According to DFT (LDA), neutral V_Si (site 3 of 5) in Sn₃Si₅CGe₇ (Cm) (48-atom simulation cell, with respect to the elemental phases) (remark: doubtful: it includes the strain energy of another functional's geometry) has an energy of formation of 2.53 eV.
At the DFT (LDA) level, TiVO4 (I41md) shows an average DOS within approximately ±0.4 eV of the Fermi level of 0.348 states/eV per atom, a spin polarization around the Fermi energy of 73.46 % and a max. atomic spin moment ms of 0.904 Bohr magnetons.
According to r2SCAN+D3(BJ), O1-NiO2 (P-3m1) (remark: doubtful) has a cell length c of 4.394 Å.
At the DFT-r2SCAN level, a Pb₃Zn₂S₅(010) slab (C2/m) (film 6.1 angstroms in thickness) shows an ionization potential of 5.15 eV.
At the DFT-r2SCAN level, Ti₂Mn₂NiRuAl₂ (P4̄m2) shows a cell length a of 4.269 Å, a cell length c of 5.923 Å, a mass density of 6.451 g/cc, an average nearest-neighbor distance of 2.576 Å and an average nearest-neighbor distance around Ru (CN = 14) of 2.751 Å.
According to PET-MAD-S 1.6 (machine-learned potential), Mg₂Cd₃Se₂Te₃ (Cm) has a lowest zone-center optical phonon frequency (negative if imaginary) of 32.18 cm^-1.
According to PET-MAD-S 1.6 (machine-learned potential), TiNbCAs (P3̄m1) has a shear modulus (VRH average) of 118.2 GPa, an isotropic Young's modulus in the Voigt–Reuss–Hill (VRH) scheme of 287.2 GPa, an elastic constant C11 of 293.1 GPa, an elastic constant C12 of 85.46 GPa, an elastic constant C13 of 111.3 GPa and an elastic constant C33 of 312.3 GPa.
At the DFT-r2SCAN level, B_Ge in ZnGePAs (I2₁2₁2₁) (on 1 of 8 sublattice sites) shows a cell length a of 5.463 Å, a lattice constant b of 5.505 Å, a cell length c of 10.89 Å, an average nearest-neighbor distance at the 4-coordinate dopant site of 2.089 Å and a relative change in mean atomic volume of -3.283 %.